At the r2SCAN level, calcium molybdate (310) (space group I4_1/amd) shows a surface energy γ of 0.51 J/m^2. According to r2SCAN, the (0001) surface of Sc4Cu7Be (space group P-3m1) has a surface energy γ of 1.59 J/m^2.